Simulation summary

When In4SiGe3O14 (R-3m, #166) is calculated with LDA, the effective mass of electrons is 0.18 mₑ.
We ran PBE+D3(BJ) on ordered Ti0.5Zr0.5S2 (P3m1, #156) (uniaxial strain ∥ [11-20]: +0.75%) and found that its lattice parameter a is 3.517 Å, its c lattice constant is 11.41 Å, its mass per unit volume is 3.614 g/cc, its avg. NN distance rNN is 2.485 Å, its shortest Ti nearest-neighbour distance is 2.434 Å and its longest Ti–X distance (X = first-shell neighbor) is 2.450 Å.
We ran Stillinger-Weber (force field) on wurtzite cadmium sulfide (-1% biaxial strain parallel to (10-10)) and found that its elastic strain energy is 2.102 meV per atom and its mean in-plane stress σ∥ (positive = tensile) is -1.369 GPa.
We ran PBEsol on scandium monogermanide (Cmcm, #63) and found that its density of states within about 0.2 eV of the Fermi energy is 0.518 states/eV per atom and its mean Fermi speed is 4.397 10⁵ m/s.
When HgCd3S4 (Cm) (on the lattice of HgZn3S4) is calculated with HSE06@PBE, the computed bandgap is 1.68 eV.
We ran MACE-MPA-0 (machine-learned potential) on MnFePd3Ni3 (Amm2) and found that its Voigt–Reuss–Hill shear modulus is 75.34 GPa and its VRH-averaged elastic modulus E is 196.4 GPa.
When ordered TlCl0.5I0.5 (Amm2, #38) (uniaxial strain ∥ [100]: -3%) is calculated with GLLB-SC, the effective mass of electrons is 0.39 mₑ.
When SrCaRu2O6 (I-42m, #121) is calculated with LDA, the density of states within about 0.2 eV of the Fermi energy is 0.777 states/eV per atom, the DOS spin polarization near EF is -12.39 % and the largest atomic spin magnetic moment is 0.833 μ_B.
We ran MACE-MPA-0 (machine-learned potential) on AuAg2Sb3 (Fmm2, #42) and found that its lowest zone-center optical phonon frequency (negative if imaginary) is -33.41 cm^-1.
When InGaAlN3 (P3m1, #156) (-1.5% biaxial strain parallel to (0001)) is calculated with PBEsol, the elastic strain energy is 6.290 meV per atom and the mean in-plane stress σ∥ (positive = tensile) is -5.410 GPa.
We ran PBEsol on TiTaNb2N4 (P3m1) and found that its V/N is 10.4 Å³ per atom.
We ran HSE06 on lanthanum silver oxysulfide (P3m1, #156) and found that its computed bandgap is 1.10 eV.